| compound | space group | system | functional | remark | result |
|---|---|---|---|---|---|
| TiSi2 (titanium disilicide) | Fddd | free-standing 1.98 nm thick (111) film, cell axes a, b, c in order of increasing length, atomic layers: 32, termination: Si on both faces, unrelaxed outermost Si–Si interlayer spacing: 0.28 Å | PBEsol on rescaled r2SCAN geometries | partly reconstructed from the ideal cut | N(EF) 0.461 states/(eV atom) |
| Ga-Zn-O in the amorphous phase (Ga:Zn at. ratio 2:1) | - | O atom (bonded to 2 Ga and 1 Zn; 3.03 Å from the defect) at interstitial H (charge -1; as H on metal; nearest metals Zn at 1.7 Å, Zn at 1.8 Å, Zn at 1.9 Å, Ga at 3.1 Å and Ga at 3.5 Å) | r²SCAN | not checked against measurements; a learned potential made the glass; usually not the lowest form at this charge; includes a lasting rearrangement of the glass; without the cell's charged background, about 0.2 eV higher per unit of positive charge; with the core hole its sign may differ | initial-state O 1s core-level binding energy shift relative to the O average in the defect-free film 0.23 eV; initial-state O 1s core-level binding energy shift relative to the same atom in the defect-free structure 0.04 eV |
| H2 adsorbed on Rh(111) precovered with 11.9 O per nm² | - | 1.01 nm² cell | RPBE//rev-vdW-DF2 | the same calculation in rev-vdW-DF2 missed its lab check on clean surfaces; it may split as it lands | coverage-induced change in adsorption energy from the clean surface (positive if weaker) 0.34 eV |
| amorphous InGaZnO4 | - | O atom (bonded to 1 In, 2 Ga and 1 Zn; 2.49 Å from the defect) at an O vacancy holding one H (charge -1; as H on metal; the missing O was bonded to 2 Ga and 1 Zn; nearest metals In at 2.0 Å, In at 2.1 Å, In at 2.4 Å, Ga at 2.8 Å and Ga at 3.5 Å) | LAK on r2SCAN geometries | such values missed their lab check; a learned potential made the glass; it may ionize in a larger cell; metals trap two of the electrons, and in HSE06 such forms are almost never as stable as charge +1 | ¹⁷O QCC (C_Q) 1.54 MHz |
| Al3Sc | Pm-3m | antisite disorder, long-range order parameter 0.00, where 1 is ordered and 0 random | LDA on PBEsol geometries | the lattice partly rebuilt itself on relaxing; a cell changed shape, which a film might not allow | N(EF) 0.57 states/(eV atom); energy per atom relative to the perfect crystal 0.272 eV atom⁻¹ |
| 8-layer stack of BN in Ab Bc Ca Ab Bc Ca Ab Bc stacking | - | stacking written from the bottom layer up, anion sites capitalized | HSE06 on r2SCAN+rVV10 geometries | not checked against measurements | CBM weight on layer 3 from the bottom 1 %; CBM weight on layer 4 from the bottom 3 %; CBM weight on layer 5 from the bottom 10 %; CBM weight on layer 6 from the bottom 24 %; CBM weight on layer 7 from the bottom 37 %; CBM weight on layer 8 from the bottom 26 % |
| rupture of the Si–O bond of the HSQ model compound SiH(OH)2–OSiH3 by the OH⁻ anion in aqueous media | - | 3 additional explicit water molecules, 1 M etchant, associative mechanism | ωB97M-V/SMD//B3LYP-D4 | this method missed its lab check | ΔGRC relative to isolated reactants (T = 25 °C) -14.8 kJ/mol; ΔG‡(TS1) vs. separated reactants (Si–O formation, 25 °C) 36.7 kJ/mol; ΔGIM relative to the sum of the isolated reactants (adduct intermediate, T = 25 °C) 5.5 kJ/mol; ΔG_TS2 relative to the free reactants (Si-O breaking, T = 25 °C) 16.7 kJ/mol; ΔG of the product complex vs. separated reactants (25 °C) -13.0 kJ/mol |
| 4H-carborundum | - | platinum atom occupying a silicon lattice site (Pt_Si), polytype 4H, Si h-site, defect charge -1, spin 2S = 3, no carrier-phonon scattering, N_def = 1×10²⁰ cm⁻³ | PBEsol (partly with r2SCAN force constants) + T-matrix and Boltzmann transport | the same calculation in r2SCAN missed its lab check on dopants that give free carriers; the defect's scattering is probably a little low; leaves out scattering by the defect's spin or reorientation; from a small supercell, whose images affect the defect strongly | average inverse relaxation time for phonon-defect scattering at 2 THz (force-constant change ΔK only) 0.10 ns⁻¹; average inverse relaxation time for phonon-defect scattering at 3 THz (force-constant change ΔK only) 0.59 ns⁻¹; average inverse relaxation time for phonon-defect scattering at 4 THz (force-constant change ΔK only) 2.4 ns⁻¹; average inverse relaxation time for phonon-defect scattering at 6 THz (force-constant change ΔK only) 53 ns⁻¹; average inverse relaxation time for phonon-defect scattering at 8 THz (force-constant change ΔK only) 130 ns⁻¹; average inverse relaxation time for phonon-defect scattering at 12 THz (force-constant change ΔK only) 93 ns⁻¹ |
| wurtzite Ga0.75Sc0.25N doped with 4.17% Lu on the cation sites | - | zero stress, one Ga34Sc12Lu2N48 special quasirandom structure (SQS) | r2SCAN+rVV10 | this method missed its lab check | ε∞ perpendicular to c 5.73; ε∞ parallel to c 5.86 |
| the gas-phase ion-pair formation e⁻ + EtCOOH → C2H5⁺ + HOCO⁻ + e⁻ | - | parent molecule: propionic acid | PBE0-D3(BJ)//ωB97X-D3(BJ) | not checked against measurements | 0 K thermochemical threshold energy 10.79 eV |
| Si(100)-(2×1), with one H on each dimer atom | - | etch step (*Si)2(*SiH)SiF + HF(g) + HF(g) → (*Si)2SiF2 + *SiH2 + HF(g) (HF breaking the Si-Si dimer bond, with a second HF as the proton's relay), 1.18 nm² cell | r2SCAN+rVV10 | this method missed its lab check on barriers | activation barrier relative to the adsorbed state 1.37 eV; relative energy of the transition state, with the separated reactants as zero 0.64 eV |
| the aqueous conversion of [In(C3H4N2)(H2O)5]³⁺ (octahedral, singlet, ligand bound by 1 ring N, protonated at ring N) to [In(C3H4N2)(H2O)6]³⁺ (pentagonal bipyramidal, singlet, ligand bound by 1 ring N, protonated at ring N) | - | balanced by liquid water; ligand, in any protonation state: pyrazole | PBE0-D3(BJ)/SMD//B3LYP-D4 with no outer waters | not checked against measurements; a structure keeps a stray imaginary mode | Gibbs energy change under standard-state conditions at 25 °C 22.8 kJ/mol |
| gaseous SiEtF | - | name: ethylfluorosilicon | ωB97M-V//ωB97X-D3(BJ) | - | adiabatic electron affinity 0.34 eV |
| bcc Mo(110) / 7.2 Cl atoms per nm² / hcp Ru(0001) junction | - | written bottom/top, 14:15 surface unit cells matched, mismatch strain up to 1.4%, each crystal twisted by 11° from the previous one (close-packed rows) | PBEsol + Landauer transport | the same calculation in r2SCAN missed its lab check on sharp joins of pure metals; an idealized interface; a lower structure may exist | areal resistance 1.52 fΩ m²; electron reflection coefficient R (mean), bottom Mo side incidence 63.2 %; mean reflection coefficient for electrons arriving from the top Ru layer 72.9 %; specific Landauer conductance (per unit area) 0.4491 ×10¹⁵ S/m² |
| Al3Nb (niobium trialuminide) | I4/mmm | fluorine at an interstitial site (F_i), D0₂₂ phase | r²SCAN | not checked against measurements | ΔEf relative to the most stable F site (Al-rich limit set by E_f = 0 for a native defect) 2.47 eV; ΔEf relative to the most stable F site (Nb-rich limit set by E_f = 0 for a native defect) 0.00 eV; formation energy relative to the most stable F site, at the midpoint of the chemical potential range 0.83 eV |
| clean Ru(0001) single-crystal surface | - | ordered monolayer of the thiol C6H6S (R-SH → RS* + ½ H2, R = phenyl) | BEEF-vdW on rev-vdW-DF2 geometries | not checked against measurements; a small difference, which magnifies errors | ΔE per added molecule (3.17 → 3.97 molecules/nm², ΔE < 0 favorable) -3.4 eV; ΔE per added molecule (3.97 → 4.54 molecules/nm², ΔE < 0 favorable) -1.2 eV |